surface obtained by adding 4.4 Cl atoms per nm² to bare Al(110), recoil ejection of Cl from the surface, kick along the outward normal to the Cl atom, which has 1 Cl-Al bond to the surface and is outermost, 0.90 nm² cell at 0 K, one trajectory after a recoil of 4.973 eV / r2SCAN molecular dynamics / peak pull-back force F_max(Cl) 2.20 eV/Å / upward shift of the chlorine atom where the force is largest 0.51 Å / off-normal flight angle at the point of Cl escape 0 ° / in-plane kinetic energy of Cl on leaving the surface 0.00 eV / Ek(slab) when the Cl gets clear of the surface 0.07 eV / displacement of the most displaced slab atom as the chlorine atom clears the surface 1.01 Å